Calculated properties

Crystal; System; Functional; Remark; Result
an O vacancy with added F near the interface of SiO2 on relaxed Si0.25Ge0.75(001); 0.0 Å into the amorphous SiO2 from interface 1; DFT (r2SCAN); "one site in one model; its depth differs with its charge; not checked against measurements"; "binding energy with respect to atomic F (positive = exothermic binding), q = 0 → 0 3.99 eV; binding energy with respect to atomic F (positive = exothermic binding), q = -1 → -1 6.79 eV; binding energy relative to an isolated F atom with the Fermi level at midgap of Si₀.₂₅Ge₀.₇₅ (positive = bound) 3.99 eV; F removal energy referenced to the free atom at EF = Ev + Eg of Si₀.₂₅Ge₀.₇₅ (positive if bound) 4.23 eV"
oxygen vacancy with an added fluorine atom near the interface of amorphous Al₂O₃ deposited on β-Ga₂O₃(2̄01); at a depth of 5.0 Å in amorphous Al₂O₃ from interface 1; DFT (r2SCAN); "one site in one model; not checked against measurements"; binding energy with respect to atomic F (positive = exothermic binding), q = +1 → +1 7.32 eV
an In dangling bond (backed by two P and one O) with added F near the interface of HfO2 on In-terminated InP(001); 1.0 Å into the InP from interface 2, the lower cation-terminated (001) face of InP against HfO2; DFT (r2SCAN); "one site in one model; the site was built around H, so may be tight; a lower structure may be missing; the passivant doesn't stay bonded at the defect; the defect moves or rebonds away from this site; its depth differs with its charge; not checked against measurements"; binding energy with respect to free atomic fluorine (positive if favorable) for a Fermi level at the InP valence band edge 4.26 eV
C on O's site with added F near the interface of amorphous SiO2 on amorphous InGaZnO4; 1.7 Å into the amorphous InGaZnO4 from interface 1; hybrid DFT (HSE06); "one site in one model; includes a wider rearrangement of the stack; an unsure charge correction; not checked against measurements"; binding energy with respect to atomic F (positive = exothermic binding), q = +5 → +5 5.26 eV
an O dangling bond (backed by one Si) with added F near the interface of SiO2 on Si(001); 4.0 Å into the amorphous SiO2 from interface 1; DFT (r2SCAN); "one site in one model; the site was built around H, so may be tight; a lower structure may be missing; the passivant doesn't stay bonded at the defect; the defect moves or rebonds away from this site; not checked against measurements"; "binding energy with respect to atomic F (positive = exothermic binding), q = -1 → -1 2.11 eV; binding energy Eb with respect to a free F atom (EF at the Si VBM, Eb > 0 if bound) 2.11 eV; binding energy Eb with respect to a free F atom (EF at Si mid-gap, Eb > 0 if bound) 2.23 eV; BE relative to gas-phase atomic F (EC − EF = 0 in Si, positive = favorable binding) 2.60 eV"